DFT results

When F2 on a fluorinated bixbyite In2O3(111) slab with 3.4 F in bridging sites per nm² (molecularly adsorbed at 0.56 per nm²) is calculated with r²SCAN+rVV10 (remark: at best metastable, as a reacted form is lower in r2SCAN+rVV10), the minimum F-In distance between adsorbate F and surface In is 2.31 Å and the maximum adsorption-induced F–F bond length change is 0.200 Å.